Simulation summary

| crystal | space group | case | theory | result |
|---|---|---|---|---|
| LuO₃H₃ | No. 176 | - | HSE06 | calculated smallest valence-to-conduction band separation at the same k-point 5.49 eV |
| CsNiSe₂H | No. 11 | - | DD-r2SCANH with spin-orbit coupling | calculated electronic band gap 2.44 eV |
| TaUKO₆ | No. 129 | - | the learned potential PET-OMATPES, at its own relaxed structure and not DFT's | volume V after geometry optimisation with a machine-learned force field 15.00 Å3/atom; ML-potential energy of formation for structures optimised with the same potential -3.067 eV/atom; energy relative to competing phases from a machine-learning potential at its own optimized geometries 32 meV/atom |
| Ba2Cu3O4Br2 | I4/mmm | compare: mixture | RPBE against the same mixture | ΔE_RPBE vs. competing-phase mixture -17 meV/atom |
| double perovskite Ba2NiMoO6 | Fm-3m | - | r2SCAN+rVV10 | calculated electronic band gap 2.26 eV |
| Fe₄CaS₂ | No. 136 | - | r2SCAN | magnetic moment per atom 1.51 μ_B/atom |
| BeCuLiS₂ | No. 12 | - | r2SCANh | magnetic moment per atom 0.00 μ_B/atom |
| AlSrGeF | No. 156 | - | r2SCAN | shear modulus μ 39 GPa; Young's modulus E 96 GPa |